First-principles data

According to r²SCAN+rVV10, the reaction N(surface) + 3/2 Cl2(g) → 3 Cl(surface) + 1/2 N2(g) on rearranged form of bare β-Si3N4(0001), after replacing 2.0 N per nm² by 3 Cl each (1.50 nm² cell) (remark: not checked against measurements; a rebuilt layer, which a real surface needn't reach; its edge-sharing tetrahedra may be unusually reactive) has a mean ΔE_rxn from zero up to this coverage of -9.49 eV.

According to r²SCAN+rVV10, the reaction F(g) → F(surface) on initially bare Cu(110), after adsorbing 22.3 F per nm² (0.72 nm² cell) (remark: this method missed its lab check; a rebuilt layer, which a real surface needn't reach) has a mean ΔE_rxn from zero up to this coverage of -3.83 eV.

At the rev-vdW-DF2//r²SCAN+rVV10 level, the reaction OH(surface) + HBr(g) → Br(surface) + H2O(g) on hydroxylated monoclinic HfO2(001), with 7.6 bridging OH per nm², after replacing 1.9 OH per nm² by Br (1.05 nm² cell) (remark: not checked against measurements) shows a mean ΔE_rxn from zero up to this coverage of 0.00 eV and a mean reaction energy between 0.9 nm⁻² and this coverage of 0.05 eV.

At the RPBE//r²SCAN+rVV10 level, the reaction O(surface) + 1/2 S2(g) → S(surface) + 1/2 O2(g) on initially bare anatase TiO2(101), after replacing 7.8 O per nm² by S (1.16 nm² surface cell) (remark: not checked against measurements) shows a mean ΔE_rxn from zero up to this coverage of 2.22 eV.

According to rev-vdW-DF2//r²SCAN+rVV10, the reaction S(g) → S(surface) on initially bare Al(110), after adsorbing 4.4 S per nm² (0.90 nm² cell) (remark: r2SCAN+rVV10 missed its lab check; a rebuilt layer, which a real surface needn't reach) has a mean ΔE_rxn from zero up to this coverage of -5.04 eV.

At the rev-vdW-DF2//r²SCAN+rVV10 level, the reaction H(g) → H(surface) on monolayer H-terminated Si(110) (one H per top Si atom) after uptake of a further 4.8 H atoms per nm² (1.25 nm² surface cell) (remark: r2SCAN+rVV10 missed its lab check on metals; a rebuilt layer, which a real surface needn't reach) shows a mean ΔE_rxn from zero up to this coverage of -2.35 eV.

According to r²SCAN+rVV10, the reaction HF(g) → HF(surface, split or whole) on AlN(0001) (0.75 ML NH2 and 0.25 ML NH3 filling the Al top sites) + 6.0 HF adsorbed per nm² (1.00 nm² surface cell) (remark: not checked against measurements; the polar slab has an unscreened field) has a mean ΔE_rxn from zero up to this coverage of -1.83 eV and a mean reaction energy between 4.0 nm⁻² and this coverage of -1.92 eV.

According to RPA@PBEsol//r²SCAN+rVV10, the reaction 1/2 F2(g) → F(surface) on initially bare Si0.5Ge0.5(100), with buckled dimers (p(2×2)), after adsorbing 3.3 F per nm² (1.23 nm² surface cell) (remark: r2SCAN+rVV10 missed its lab check on metals; one random arrangement of the alloy) has a mean ΔE_rxn from zero up to this coverage of -4.45 eV.

At the HSE06//r²SCAN+rVV10 level, the reaction OH(surface) + HF(g) → F(surface) + H2O(g) on α-quartz SiO2(0001) surface bearing 9.7 geminal silanols per nm², with 0.7 OH per nm² then replaced by F (1.44 nm² surface cell) (remark: not checked against measurements) shows a mean ΔE_rxn from zero up to this coverage of -0.13 eV.